* CrB$_{4}$ (Immm), (110) surface plane, t$_{film}$ = 4.9 Å: GGA-PBEsol (remark: doubtful) density of states within about 0.2 eV of the Fermi level 0.502 states/eV per atom
* matlockite-type BaHCl, neutral Cl monovacancy, relative to the pure elements, supercell of 24 atoms: optB88-vdW (remark: doubtful: it includes the strain energy of another functional's geometry) defect formation energy 5.60 eV
* ordered Si$_{3.5}$Ge$_{2.5}$C (R3m), Bi replacing Ge (site 4 of 5), substitution level 1/15: DFT-LDA density of states within about 0.4 eV of the Fermi level 0.147 states/eV per atom
* ordered W$_{0.5}$Mo$_{0.5}$Si$_{2}$ (P4/mmm), (110) surface plane, t$_{film}$ = 6.8 Å: optB88-vdW (remark: doubtful: it includes the strain energy of another functional's geometry) surface energy 2.30 J/m²
* Mo3TlTe3 (P63/m), (0001) surface, 9.1 Å film: GGA-PBEsol mean distance to the nearest neighbour 2.763 Å, distance between the film's outermost nuclei 7.029 Å, shortest distance between two atoms 2.409 Å
* 2H-SiC (P6$_{3}$mc), Al replacing Si, 5.56% Al doping, -0.5% biaxial strain in the (0001) plane: GGA-PBE (remark: doubtful) net spin moment of the cell 0.338 μB, largest spin moment on one atom 0.027 μB
* Ta$_{2}$CN (Imm2), (100) surface plane, t$_{film}$ = 4.5 Å: GGA-PBEsol work function 4.22 eV
* CuPt-ordered In$_{0.5}$Al$_{0.5}$P, (11-20) surface plane, t$_{film}$ = 8.1 Å: DFT-LDA electron affinity 4.19 eV